Simulation summary

TlInS2-II, [0001]–[11-20] shear strain: +2.25% | MACE-MPA-0 (machine-learned potential) | lowest optical phonon at the zone centre (negative if imaginary) 25.35 cm⁻¹
ordered Sn0.25Ge0.75Se (Cmmm) | PET-OMAD-S (machine-learned potential) | lowest optical phonon at the zone centre (negative if imaginary) -86.98 cm⁻¹
GaMgInO4 (R3m) | r2SCAN meta-GGA | lowest optical phonon at the zone centre (negative if imaginary) 104.0 cm⁻¹
VSSe, 2D slab, strained -1% along both in-plane axes | DFT (PBE) | lowest optical phonon at the zone centre (negative if imaginary) 154.4 cm⁻¹
Co2PtNi2 (R3m) | PET-OMat-S (machine-learned potential) | lowest optical phonon at the zone centre (negative if imaginary) 66.62 cm⁻¹
HgZnSeTe (R3m), +2.4% biaxial strain in the (0001) plane | PBEsol+D3(BJ) | lowest optical phonon at the zone centre (negative if imaginary) 29.19 cm⁻¹
Ga2AlAs3 (Imm2), biaxially strained by +2% in the (001) plane | GFN1-xTB (tight binding) | lowest optical phonon at the zone centre (negative if imaginary) 63.66 cm⁻¹
WRu (P-6m2) | MACE-MPA-0 (machine-learned potential) | lowest optical phonon at the zone centre (negative if imaginary) 77.13 cm⁻¹